Calculated properties

compound & symmetry & case & theory & remark & result \\
\hline
substitutional P at the Zr site 4.6 Å below the Si-terminated ZrSi₂(021) surface & - & axes c < a < b, P relaxes off the site & rev-vdW-DF2 & metastable, as a structure with a displaced host atom lies lower & h_P above the clean-surface top atomic plane -4.07 Å; off-center displacement of P 0.84 Å; shortest P–Si distance 2.39 Å; atoms-in-molecules (AIM) charge of phosphorus -0.91 e; maximum relaxation distance of any host atom 0.23 Å \\
second transition state in the aqueous cleavage of the Si-Br bond of Si(SiH3)3-Br (a cluster model of silicon after a halogen's etch) by water (helped by HF) & - & 3 further explicit waters, etchant at 1 mol/L, associative path; at this point: Si-Br breaks and 2 H transfers & B3LYP-D4/C-PCM & - & Si(central)–Br(leaving) bond length 3.010 Å; abs(ν_imag) 470 cm⁻¹ \\
am-HfO₂ with a surface OH concentration of 6.7 per nm² & - & S atom (bonded to H and C, and to Hf of the surface) of intact adsorbed PhSH, coverage 0.84 × 10¹⁴ cm⁻² & r2SCAN ΔSCF on r2SCAN+rVV10 geometries & its lab check passed, but had no case like this; one small patch, and a learned potential made the glass & S 2p3/2 XPS peak position on a binding-energy scale zeroed at the adsorbate-free surface's vacuum level and calibrated with one measured line 168.73 eV \\
InGaZnO₄ (amorphous, low density, 5.53 g/cm³) & - & Zn atom (bonded to 4 O; 2.47 Å from the defect) at interstitial H (charge -1; as a hydroxyl; nearest metals Ga at 2.4 Å, Zn at 2.5 Å, Ga at 2.7 Å, In at 2.9 Å and Zn at 3.0 Å) & LAK on r2SCAN geometries & such values missed their lab check; a learned potential made the glass; metals trap two of the electrons, and in HSE06 such forms are almost never as stable as charge +1; includes a lasting rearrangement of the glass & nuclear quadrupole coupling constant C_Q of ⁶⁷Zn 23.2 MHz \\
4H-SiC & P63mc & interstitial Fe, 4H polytype, charge -2, no free-carrier scattering, averaged over directions & HSE06 (partly with r2SCAN force constants) + T-matrix and Boltzmann transport & the same calculation in r2SCAN missed its lab check on dopants that give free carriers; the defect's scattering is probably a little low; from a small supercell, whose images affect the defect strongly & κ_lat(300 K) at a defect concentration of 1×10¹⁷ cm⁻³ 470 W/(m K); lattice thermal conductivity κL (300 K, 1e18 defects/cm³) 459 W/(m K); phononic thermal conductivity at room temperature with 1 × 10¹⁹ defects per cubic centimetre 381 W/(m K); 300 K lattice thermal conductivity at a defect density of 1E20 cm-3 207 W/(m K) \\
gas-phase dissociative ionization e⁻ + BCl2(OtBu) → BCl2⁺ + OtBu + 2 e⁻ & - & - & r2SCAN-D4//ωB97X-D3(BJ) & not checked against measurements & thermodynamic threshold energy at 0 K 12.94 eV \\
the gas-phase dissociative electron attachment e⁻ + CrS → Cr⁻ + S & - & - & B2GP-PLYP-D3(BJ)//ωB97X-D3(BJ) & not checked against measurements & thermodynamic threshold energy at 0 K 2.49 eV \\
oxygen vacancy (V_O) with adjacent aluminum-for-hafnium substitution (2 Al for 2 Hf) near the interface of amorphous InGa₃Zn₂O₈ with amorphous HfO₂ & - & distance from interface 1 into the amorphous HfO₂: 0.2 Å & HISS & one site in one model; includes a wider rearrangement of the stack; a lower structure may be missing; a nearby site is lower; a lower state of another sort isn't counted; a hybrid's energy for a metal is a doubtful reference; not checked against measurements & passivation reaction energy (negative if exothermic) exchanging atoms with fcc Al and hcp Hf (Fermi level at mid-gap of amorphous InGa3Zn2O8) 7.64 eV \\
the reaction Mo(N(CH3)2)* + H* → Mo* + HN(CH3)2* on Mo(321) & - & - & rev-vdW-DF2 & this method puts whole depositions too far uphill & energy change of the surface reaction, each species adsorbed on its own 0.84 eV \\
the gas-phase dissociation TaCl(NMe2)⁺ → TaCl + NMe2⁺ & - & - & ωB97M-V//ωB97X-D3(BJ) & not checked against measurements; a ground state's spin is unsure; the ion is taken intact, though it has a lower isomer & dissociation energy (T = 0 K) 6.28 eV \\
splitting of adsorbed SiH₃N(C(CH₃)(NCH₃))(CH₃) into surface-bound SiH₃ and N,N'-dimethylacetamidinate fragments on the (111) face of copper & - & Me-amd: N,N'-dimethylacetamidinate & harmonic transition-state theory on rev-vdW-DF2 & this method missed its lab check on barriers; it probably has a faster way to split & lg(k_fwd/s⁻¹) at 200 °C 8.1; lg(k_fwd/s⁻¹) at 300 °C 8.9; lg(k_fwd/s⁻¹) at 400 °C 9.4; log10 of the reverse rate constant in s⁻¹ at 300 °C, per site at unit coverages 6.0; log10 γ at 300 °C, γ = reaction probability per gas-surface collision -2.8 \\
decomposition C₂H₆* → C₂H₅* + H* over MnP-structured RhSi (011), Si termination, axes b < a < c & - & - & RPBE//rev-vdW-DF2 & the reactant is unbound in this method, so this means little & reaction barrier measured from the adsorbed reactant 1.34 eV \\
dissociation of adsorbed cyclo[CH(CH₃)CH₂CH₂CH₂CH₂] into cyclo[C(CH₃)CH₂CH₂CH₂CH₂]* and H* on Ru(0001) & - & - & optB88-vdW//rev-vdW-DF2 & not checked against measurements & energy change of the surface reaction, each species adsorbed on its own 0.16 eV \\
amorphous SiO₂ film surface with an areal OH density of 4.1/nm² & - & reaction O-[C6H15Si]* + Ru(EtCp)2 → O-Ru(EtCp)* + [C6H15Si]EtCp (Ru(EtCp)2 = bis(ethylcyclopentadienyl)ruthenium) at a full inhibitor layer of butyl(dimethylamino)dimethylsilane (bound by SiMe2(nBu)(NMe2) + H* → SiC6H15* + C2H7N; 2.1 per nm²), less one molecule per cell,, 1.45 nm² supercell, gas pressure 10 Pa & transition-state theory on HSE06-D3(BJ)//r2SCAN+rVV10 & not checked against measurements; a higher saddle may lie on the way; from a constrained structure, not a true saddle; one patch of a glass that a learned potential made; the slab has a lower form; with estimated vibrations & common logarithm of the forward reaction rate coefficient (per second, from the adsorbed state) at 250 °C -29.7 \\
wurtzite AlN with Lu on 16.7% of the cation sites & - & (0001) film at 0% biaxial strain, one quasi-random Al40Lu8N48 cell, uniform polarization reversal through the layered hexagonal structure & r2SCAN+rVV10 & - & cell volume per cation at the saddle point 20.32 Å³; ratio of lattice constants c/a at the transition state 1.423; computed electronic band gap (at the transition state) 2.59 eV \\
HCO(ads) → CH(ads) + O(ads) on the Ni(111) surface & - & - & harmonic transition-state theory on r2SCAN+rVV10//rev-vdW-DF2 & the same calculation in rev-vdW-DF2 missed its lab check on barriers & lg(k_fwd/s⁻¹) at 200 °C 3.3; lg(k_fwd/s⁻¹) at 300 °C 4.9; lg(k_fwd/s⁻¹) at 400 °C 6.1; log10 of the reverse rate constant in s⁻¹ at 300 °C, per site at unit coverages 0.2 \\
W (wolfram) & Im3̄m, No. 229 & Al solute substituting for W at the 71° mixed dislocation with Burgers vector 1/2⟨111⟩, slip vector 1/2⟨111⟩ on (110), line sense along ⟨111⟩, one defect per 8.2 Å of dislocation length & RPBE on PBEsol geometries & the same calculation in r2SCAN missed its lab check & binding energy to the dislocation (positive = attractive) 0.62 eV \\
wurtzite AlN & P63mc & interstitial Li, charge +1, no free-carrier scattering, 1e20 defects/cm³ & HSE06 (partly with r2SCAN force constants) + T-matrix and Boltzmann transport & the same calculation in r2SCAN missed its lab check on dopants that give free carriers; the defect's scattering is probably a little low & mean phonon scattering rate at 2 THz due solely to defect-induced IFC changes 0.095 ns⁻¹; mean phonon scattering rate at 3 THz due solely to defect-induced IFC changes 0.50 ns⁻¹; mean phonon scattering rate at 4 THz due solely to defect-induced IFC changes 1.6 ns⁻¹; mean phonon scattering rate at 6 THz due solely to defect-induced IFC changes 10 ns⁻¹; mean phonon scattering rate at 8 THz due solely to defect-induced IFC changes 62 ns⁻¹; mean phonon scattering rate at 12 THz due solely to defect-induced IFC changes 60 ns⁻¹ \\
gas-phase elimination of atomic iodine from PH₂I⁺ yielding PH₂⁺ & - & - & ωB97M-V//ωB97X-D3(BJ) & not checked against measurements & dissociation energy (T = 0 K) 2.51 eV \\
one H substituting for O in amorphous Ga₂O₃ & - & charge -1, H coordinated to Ga at 1.54 Å, nearest-neighbour O of H at 2.45 Å & DFT-r2SCAN & a learned potential made the glass; this method's wavenumbers just missed their lab check & maximum harmonic vibrational wavenumber of H 2025 cm⁻¹; net charge on H by Bader partitioning -0.43 e \\
PF₃ adlayer on the Al/Co-terminated CoAl(110) surface & - & 0.91 nm² of surface per periodic cell & rev-vdW-DF2 & not checked against measurements; a forced packing, past saturation & mean adsorption energy (per adsorbate, negative for favorable adsorption) at a surface density of 6.6 nm⁻² -1.14 eV \\
amorphous Si₃N₄ with 4.3 × 10¹⁴ F/cm² and 4.3 × 10¹⁴ NH/cm² & - & etch step (*N)SiF3 + FNO(g) → *N(NO) + SiF4(g) (FNO breaking the last Si-N back bond; once the site has reacted with 2 HF), reaction site: Si, initial bonds to F: 1.57, 1.58 and 1.58 Å, to N: 1.67 Å, bond broken: 1.67 Å, cell area: 1.16 nm² & RPBE//r2SCAN+rVV10 & not checked against measurements; one patch of a glass that a learned potential made; one site of one small amorphous model; the surface is metastable, as it has a lower form & E_ads = E(surface + reactant) − E(surface) − E(reactant) 0.10 eV \\
rutile germanium(IV) oxide & - & C replacing O & DD-RSH-CAM & - & spectral width of the emission at room temperature (h⁺ capture, initial q = -1) 0.69 eV \\
zinc-blende aluminum monophosphide & F4̄3m, No. 216 & Ru replacing Al & r2SCAN with HSE06 band edges & - & no-phonon line energy for hole trapping by the defect in charge state 0 1.26 eV; relaxation energy E_rel (hole capture, initial charge 0) 0.24 eV; average phonon energy ⟨ħω⟩ for hole trapping at a defect of charge 0 39 meV; lower bound on the electron–phonon coupling strength (Huang–Rhys S) for hole capture at defect charge 0 6.2; classical nonradiative hole-trapping barrier (defect charge 0 before capture) 1.08 eV; spectral width of the emission at room temperature (h⁺ capture, initial q = 0) 0.29 eV \\